{"formula": "Cr3Ni12Cu", "sg": "P4/mmm", "xc": "r2SCAN", "V/N [A^3/atom]": 10.9}
{"formula": "Ca4Sb3", "sg": "I-43d", "xc": "r2SCAN+rVV10", "V/N [A^3/atom]": 29.9}
{"formula": "SrRhGe2Si", "sg": "I4mm", "xc": "r2SCAN", "V/N [A^3/atom]": 19.4}
{"formula": "DyNi2P2", "sg": "I4/mmm", "xc": "r2SCAN", "V/N [A^3/atom]": 13.8}
{"formula": "K3Ce3PuO8", "sg": "R-3m", "xc": "r2SCAN+U", "V/N [A^3/atom]": 19.0}
{"formula": "LiCuZrS3", "sg": "P21/m", "xc": "r2SCAN", "V/N [A^3/atom]": 17.4}
{"formula": "TaNbSi4", "sg": "C2/m", "xc": "r2SCAN", "V/N [A^3/atom]": 14.6}
{"formula": "Ca2Pd4SnGe3", "sg": "P-4m2", "xc": "r2SCAN", "V/N [A^3/atom]": 19.6}